DFT results

- monoclinic HfO2 in P2_1/c, complex formed by a H interstitial and Hf-site Nb, total spin moment of 1 μB in the +1 charge state and 0 μB in the 0 charge state, with a metastable structure in the +1 charge state: DFT (r2SCAN) (remark: a lower electronic state was found; one vibration describes it poorly; such barriers missed their lab check, and real ones can be far lower) classical capture barrier from the configuration-coordinate curves (electron capture at charge +1) 0.14 eV, Marcus capture barrier (electron capture at charge +1) 0.01 eV